Computed values

According to HSE06 + SOC, holes in F10 H1 P1 Pb2 (space group P-1) has a Seebeck coefficient at 300 K and a carrier concentration of 1e+18 cm⁻³ of 666 μV K⁻¹, a Seebeck coefficient at 300 K and a carrier concentration of 1e+19 cm⁻³ of 468 μV K⁻¹, a Seebeck coefficient at 300 K and a carrier concentration of 1e+20 cm⁻³ of 273 μV K⁻¹ and a Seebeck coefficient at 300 K and a carrier concentration of 1e+21 cm⁻³ of 104 μV K⁻¹.